DFT results

ZnPbSe2 (R3m, no. 160) / HSE06@PBE / calculated VBM–CBM gap: 1.24 eV